cesium hexachlorostannate (111) [Fm-3m]/antimony telluride (0001) [R-3m] stack
functional: r²SCAN+rVV10
work per unit area to separate the interface into two free surfaces: 0.19 J/m^2
shortest nearest-neighbour distance across the interface: 3.79 angstrom
interfacial dipole energy: -0.23 eV

molybdenum diboride (10-14) [R-3m]/dicobalt silicide (001) [Pnma] stack
functional: r²SCAN+rVV10
work per unit area to separate the interface into two free surfaces: 4.00 J/m^2
shortest nearest-neighbour distance across the interface: 1.98 angstrom
contact potential difference Φ(MoB2) − Φ(Co2Si): 0.08 eV